RPBE energies in a Boltzmann average over cells with 0 to 3 CO run on Rh3Cu/Ir(111) at +1.5% strain, 180 °C finished: adsorbed CO coverage = 0.50 ML